Calculated properties

Task: estimate the r2SCAN + SOC result for monoclinic C9H10O3 in P2_1.
Answer: valence-band spin-splitting energy 0.00 meV and conduction-band spin splitting 0.00 meV

Task: estimate the r2SCAN result for monoclinic trivanadium tetrasulfide in C2/m.
Answer: solar energy absorption of an opaque layer 64 %, fraction of daylight transmitted by a 10-nm-thick film 46 %, width of the photon-energy range with hyperbolic dispersion 0.00 eV and mean imaginary part of the interband dielectric function from 800 to 2500 nm 8.5

Task: estimate the r2SCAN result for TiNi14Al in P4/mmm.
Answer: magnetic moment 0.4 Bohr magnetons per atom

Task: estimate the r2SCAN result for Bi2InRhO6 in P21/c.
Answer: average electron effective mass 0.83 m_0

Q: What does r2SCAN give for HfPd12Al3 in P4/mmm?
A: The ε″ (interband, 3 eV) is 13 and the ε″ (interband, 5 eV) is 6.6.

Q: What does r2SCAN give for cubic CaMgInGa in F-43m?
A: The ΔH_f is -0.3 eV/atom.

Q: What does r2SCAN+U give for triclinic AlVO3 in P1?
A: The energy separation to the next valence band of the same spin is 0.36 eV and the energy offset to the valence-band maximum of the other spin channel is 0.16 eV.

Q: What does r2SCAN give for monoclinic Mg2Ag4Zn3 in C2/m?
A: The 4d-projected electron count per Ag site in the occupied bands is 9.9, the Ag 4d-band center vs. E_F (occupied states) is -5.40 eV, the 3d-projected electron count per Zn site in the occupied bands is 10 and the Zn 3d-band center vs. E_F (occupied states) is -7.68 eV.

Task: estimate the r2SCAN shifted to the HSE06 gap result for monoclinic Li6B4O9 in P2_1/c.
Answer: refractive index in the long-wavelength limit 1.55, electronic contribution to the dielectric constant 2.41, refractive index at 589 nm 1.56, birefringence in the long-wavelength limit 0.098, birefringence at 589 nm 0.102 and Abbe number 74

Q: What does r2SCAN give for tetragonal SrCu2Ga2 in I4/mmm?
A: The cell volume per atom is 19 Å³/atom.

Q: What does r2SCAN give for tetragonal Sr2Au4InSn3 in P-4m2?
A: The plasma frequency is 5.13 eV, the √⟨v_F²⟩ is 7.92 ×10⁵ m/s, the ρ_0 × λ is 15.3 ×10⁻¹⁶ Ω m², the ω_p,min is 4.32 eV, the maximum plasma frequency is 5.49 eV and the ρλ product along the best axis is 13.3 ×10⁻¹⁶ Ω m².

Task: estimate the r2SCAN result for orthorhombic RhPd2PtGe2 in Pmc2_1.
Answer: ε″ (interband, 0.5 eV) 61, ε″ (interband, 0.75 eV) 40, ε″ (interband, 1 eV) 32, ε″ (interband, 1.25 eV) 35, ε″ (interband, 1.5 eV) 28 and ε″ (interband, 2 eV) 20

Q: What does r2SCAN give for cubic MgCu2Zn in Fm-3m?
A: The density of states at the Fermi level is 0.26 per eV per atom.

Q: What does r2SCAN give for monoclinic MnCo3P4 in Pm?
A: The μ_0M is 0.068 T and the spin polarization ratio at the Fermi level is -10 %.

Task: estimate the r2SCAN result for monoclinic Mg4CuGa in C2/c.
Answer: mean Bader basin volume V_Bader of Mg 8.6 Å3, mean Bader basin volume V_Bader of Cu 34.6 Å3 and mean Bader basin volume V_Bader of Ga 46.7 Å3

Q: What does r2SCAN give for Hf3Zr4P8 in C2/m?
A: The reflectivity for light of wavelength 450 nm is 35 %, the reflectivity for light of wavelength 550 nm is 39 %, the reflectivity for light of wavelength 633 nm is 44 % and the reflectivity for light of wavelength 650 nm is 44 %.

Task: estimate the r2SCAN result for cubic Zr7Te in Fm-3m.
Answer: elastic shear modulus 35.6 GPa, E 95.1 GPa, Poisson ratio 0.33, density ρ 7.03 g/cm3, inverse volume compressibility 95.9 GPa and universal anisotropy index (5G_V/G_R + K_V/K_R − 6) 1.9

Task: estimate the r2SCAN result for orthorhombic MnUSe3 in Cmcm.
Answer: principal component of the electric field gradient at the manganese site -3.29 ×10²¹ V/m², quadrupole asymmetry parameter for manganese 0.00, abs(C_Q) for Mn 26.3 MHz and highest ν_NQR(Mn) 7.89 MHz

Task: estimate the r2SCAN result for monoclinic K2NiRh2Se6 in C2/m.
Answer: average electron effective mass 0.70 m_0

Task: estimate the r2SCAN result for HfAgAu2 in Fm-3m.
Answer: plasma frequency 6.20 eV, √⟨v_F²⟩ 7.15 ×10⁵ m/s and ρ_0 × λ 9.79 ×10⁻¹⁶ Ω m²

Task: estimate the r2SCAN+U result for ZnMnSiO4 in Cmcm.
Answer: magnetic moment 0.0 Bohr magnetons per atom

Q: What does r2SCAN give for monoclinic Ce2RhIr in P2_1/m?
A: The CIE 1976 lightness is 80, the redness (a*) is -1, the b* (CIELAB color) is -1 and the chroma (C*_ab) is 1.

Q: What does r2SCAN+rVV10 give for monoclinic Ca3AgBi3 in C2/m?
A: The 4d-projected electron count per Ag site in the occupied bands is 9.9, the Ag 4d-band center vs. E_F (occupied states) is -5.18 eV, the 6s-projected electron count per Bi site in the occupied bands is 1.8, the Bi 6s-band center vs. E_F (occupied states) is -11.00 eV, the 6p-projected electron count per Bi site in the occupied bands is 4.4 and the Bi 6p-band center vs. E_F (occupied states) is -2.38 eV.

Task: estimate the r2SCAN result for Ca2Pd6B in P4/mmm.
Answer: abs(C_Q) for B 0.283 MHz and highest ν_NQR(B) 0.141 MHz